Simulation summary

r2SCAN predicts that an O atom (bonded to 2 In and 1 Ga; 3.53 Å from the defect) at interstitial H (charge +1; as a hydroxyl; nearest metals Ga at 2.4 Å, In at 2.6 Å, Zn at 3.2 Å, Zn at 3.4 Å and Ga at 3.8 Å) in reduced-density amorphous InGaZnO4 (ρ = 5.24 g cm⁻³) (remark: not checked against measurements; a learned potential made the glass; the structure isn't a minimum in HSE06; without the cell's charged background, about 0.2 eV higher per unit of positive charge; with the core hole its sign may differ) has an O 1s binding energy shift in the initial-state approximation, relative to the O mean in the pristine film of -0.11 eV and a change in the atom's initial-state O 1s binding energy on introducing the defect of 0.06 eV.
r2SCAN predicts that an O atom (bonded to 2 In and 2 Zn; 2.95 Å from the defect) at an O vacancy (charge 0; the missing O was bonded to 2 In, 1 Ga and 1 Zn; nearest metals Ga at 1.6 Å, In at 1.8 Å, Zn at 2.3 Å, In at 2.7 Å and In at 3.5 Å) in a-In–Ga–Zn–O with cation ratio In:Ga:Zn = 5:1:6 (remark: not checked against measurements; a learned potential made the glass; with the core hole its sign may differ) has an O 1s binding energy shift in the initial-state approximation, relative to the O mean in the pristine film of -0.32 eV and a change in the atom's initial-state O 1s binding energy on introducing the defect of -0.17 eV.